non-crystalline In–Ga–Zn oxide with [In]:[Ga]:[Zn] = 2:2:1, Zn atom (neighbours O at 1.88, 2.01 and 2.14 Å; H at 1.61 Å; nearest metal In at 3.27 Å; 1.61 Å from the defect) at interstitial H (charge -1; as H on metal; nearest metals Zn at 1.6 Å, In at 2.1 Å, Ga at 2.7 Å, In at 2.8 Å and In at 3.3 Å)
functional: DFT (r2SCAN)
remark: such values missed their lab check; a learned potential made the glass; usually not the lowest form at this charge; includes a lasting rearrangement of the glass
zinc-67 quadrupolar coupling C_Q: -26.7 MHz
ηQ: 0.68